Calculated properties

compound, space group, case, method, remark, ionisation energy by HSE06 [eV], electron affinity by HSE06 at the most stable face [eV]
WMo2O6, P4_2/mnm, (110) surface plane, "HSE06, as a correction to r2SCAN+U+rVV10", about 0.5 eV less on a face of like energy; the crystal distorts in a learned potential, 5.95, 4.70
LiBiF6, R-3, (01-12) surface plane, "HSE06, as a correction to r2SCAN+rVV10", -, 12.27, 6.81